a-InGaZnO$_4$, O atom (neighbours Ga at 1.91 Å (which has 5 O), Zn at 2.01 Å (4 O), In at 2.17 Å (5 O), In at 2.21 Å (5 O); 2.6 Å from the defect) at an O vacancy (charge +2; the missing O was bonded to 2 In, 1 Ga and 1 Zn; nearest metals In at 2.3 Å, Zn at 2.4 Å, In at 2.5 Å, Ga at 2.8 Å and Zn at 3.3 Å) by HSE06 ΔSCF on r2SCAN geometries (remark: not checked against measurements; a learned potential made the glass; without the cell's charged background, about 0.2 eV higher per unit of positive charge) -> ΔE$_B$(O 1s) with respect to the pristine-film O average 1.16 eV